DFT results

With HSE06 hybrid DFT, we obtain for near-interface O vacancy in Al2SiO5/GaN(0001) (depth 3.7 Å in a-Al2SiO5 from interface 2 (N-face GaN (000-1) against Al2SiO5), site coordinated by 1 Al and 1 Si) (remark: one site in one model; one charge is only metastable; includes a wider rearrangement of the stack; not converged with the cell's size; a lower structure may be missing; this method missed its lab check) an ε(+2/+1) − E_VBM, GaN of 3.64 eV, an EC − Et (+2/+1, GaN) of -0.43 eV, a +2/+1 CTL referenced to the VBM of amorphous Al2SiO5 of 4.54 eV and a separation between the amorphous Al2SiO5 conduction-band edge and the +2/+1 trap level, EC − Et of 1.18 eV.
Calculations on P substituting for the Si of a Si dangling bond with three N back-bonds near the interface of Si3N4 on the polar faces of GaN (5.1 Å from the N-face GaN (000-1) interface (interface 2) into the amorphous Si3N4) with HSE06 hybrid DFT (remark: one site in one model; a metastable level; the defect moves or rebonds away from this site; this method missed its lab check) yield an ε(+2/+1) − E_VBM, GaN of 1.18 eV.
Calculations on Ga substituting for Si near the SiO2/GaN interfaces on both polar faces (a-SiO2/GaN(000-1) N-face, interface 2, 1.3 Å into the a-SiO2, site bonded to 1 N and 3 O) with TASK (remark: one site in one model; one charge is only metastable; the same calculation in HSE06 missed its lab check) yield an ε(0/-1) − E_VBM, GaN of -0.14 eV.
With r2SCAN meta-GGA, we obtain for an O vacancy near the interface of HfO2 on GaN(0001) (3.9 Å into the amorphous HfO2 from interface 2, the N face, (000-1), of GaN against HfO2, at a site bonded to 4 Hf) (remark: one site in one model; one charge is only metastable; the defect moves or rebonds away from this site; a lower structure may be missing; the same calculation in HSE06 missed its lab check) an ε(+2/+1) − E_VBM, GaN of 3.74 eV.
Calculations on interstitial O in the near-interface region of the Al2O3/GaN(0001) system (d = 2.9 Å into a-Al2O3 from interface 2 (GaN N face (000-1) / Al2O3), 2×Al + 1×O in the 0 state, 4×Al in the -2 state) with TASK (remark: one site in one model; a metastable level in HSE06; its depth differs with its charge; the same calculation in HSE06 missed its lab check) yield an ε(0/-1) − E_VBM, GaN of 0.00 eV and an ε(-1/-2) − E_VBM, GaN of 0.18 eV.
With r2SCAN meta-GGA, we obtain for a Ga vacancy near the interface of pseudomorphic Al0.25Ga0.75N on GaN(0001) (4.2 Å into the Al0.25Ga0.75N from interface 1, the Ga face, (0001), of GaN against Al0.25Ga0.75N) (remark: one site in one model; a metastable level in HSE06; the defect moves or rebonds away from this site; the same calculation in HSE06 missed its lab check) an ε(+3/+2) − E_VBM, GaN of 0.45 eV.